Computed values

A P monovacancy in CdGaPS [No. 160] was studied in DD-RSH-CAM (remark: further charges may be stable), where its transition level above valence band (-1/-2) equals 2.23 eV and its transition level below conduction band (-1/-2) equals 0.14 eV.